| crystal | space group | method | reflectance (450 nm) [%] | reflectance (550 nm) [%] | reflectance (633 nm) [%] | reflectance (650 nm) [%] |
|---|---|---|---|---|---|---|
| Mo3Rh3Pt2 | Pmmm | DFT (r2SCAN) | 68 | 69 | 69 | 69 |